Ca₆SO₂Cl₆ (P3̄1m) by r²SCAN+D3(BJ) → volume per atom 22 Å³ per atom
BaSrCa₂Sn₂ (Pmn2₁) by r²SCAN → volume per atom 37 Å³ per atom
Ca₄Ga₈SnGe₃ (I4/mmm) by r²SCAN → volume per atom 21 Å³ per atom
gold(II) fluoride (Cmce) by rVV10 → volume per atom 16 Å³ per atom
CdSnZn₂Te₄ (I4̄) by HSE06 → volume per atom 34 Å³ per atom
Mg₃La₃Cu₃As₅P (P31m) by HSE06 → volume per atom 22 Å³ per atom
NiTl6 (P4/mmm) by r²SCAN → volume per atom 27 Å³ per atom
RbAg3Te2 (C2/m) by rev-vdW-DF2 → volume per atom 36 Å³ per atom
Li₃Ba₂TaN₄ (C2/c) by PBEsol → volume per atom 15 Å³ per atom
HfTa₃Sb₄ (R3) by r²SCAN+SOC → volume per atom 20 Å³ per atom
BaAg₂In₂ (P4/nmm) by PET-OMAD-S (machine-learned potential) → volume per atom 26 Å³ per atom
Y₁₀FeNiTe₈ (P4/m) by MACE-MPA-0 (machine-learned potential) → volume per atom 28 Å³ per atom
In2PAs (Pmc21) by MACE-MPA-0+D3(BJ) (machine-learned potential) → volume per atom 27 Å³ per atom
MgCdSe₂ (P4̄m2) by LDA → volume per atom 27 Å³ per atom
GaBiS₂ (P1̄) by PBEsol → volume per atom 22 Å³ per atom
NbNi (P4/mmm) by LDA → volume per atom 13 Å³ per atom